Calculated properties

- ordered Sr0.5Ca0.5Ni4Sn2 in I422, #97: r2SCAN-L formation energy -0.3 eV per atom
- Sn3ZnO4 in Amm2, #38: DFT-r2SCAN (remark: doubtful: it includes the strain energy of another functional's geometry) formation energy -1.3 eV per atom
- C32H34N2O2S2 in P-1, #2: MS0 (remark: doubtful: it includes the strain energy of another functional's geometry) formation energy -0.2 eV per atom
- Ag2HgSiSeTe3 in P1, #1: WC (remark: doubtful: it includes the strain energy of another functional's geometry) formation energy 0.0 eV per atom